Simulation summary

a-SiO$_{2}$ terminated by OH at an areal density of 4.1 nm⁻², band of the O-H stretch of weakly hydrogen-bonded OH bonded to Hf and Si (one mode per cell) at the reacting site after the step O-H* + O-Hf(OH)3* → (O)2Hf(OH)2* + H2O (earlier: HfCl4 binds at O-H and loses Cl as HCl, then H2O replaces the grafted group's Cl with OH, releasing HCl (three times)), in-plane cell area of 1.5 nm² | PBEsol (remark: one small patch, and a learned potential made the glass; the product may have lower forms) | mean bond length ⟨r⟩ of the stretching bonds 0.982 Å
silicon carbodiimide nitride (No. 41), tin-on-silicon substitution | DD-RSH-CAM | (0/-2) defect level above the top of the valence band 4.83 eV | (0/-2) defect level below the bottom of the conduction band 2.63 eV
zinc-blende boron monophosphide (No. 216), tantalum interstitial defect, q = +1, defect density 1×10²⁰ cm⁻³, without phonon-carrier scattering | r²SCAN + T-matrix and Boltzmann transport (remark: this method missed its lab check on dopants that give free carriers) | reduction in lattice thermal conductivity at 300 K 84 % | 1/κ$_{defective}$ − 1/κ$_{pristine}$ at 300 K 11 m K/kW
amorphous gallium zinc oxide with an atomic Ga:Zn ratio of 1:1, Ga atom (bonded to 4 O; 2.25 Å from the defect) at an O vacancy (charge +2; the missing O was bonded to 3 Ga; nearest metals Ga at 1.8 Å, Ga at 1.8 Å, Ga at 2.3 Å, Zn at 3.3 Å and Zn at 3.4 Å) | r2SCAN (remark: not checked against measurements; a learned potential made the glass; includes a lasting rearrangement of the glass; without the cell's charged background, about 0.2 eV higher per unit of positive charge; with the core hole its sign may differ) | initial-state Ga 1s core-level binding energy shift relative to the Ga average in the defect-free film 0.33 eV | Ga 1s binding energy shift without final-state effects, relative to the same atom in the absence of the defect -0.20 eV